orthorhombic Hf₃Fe₄Ge₄ (Immm) by r2SCAN meta-GGA => avg. Bader charge (Hf) 1.57 e, avg. Bader charge (Fe) -0.06 e, avg. Bader charge (Ge) -1.12 e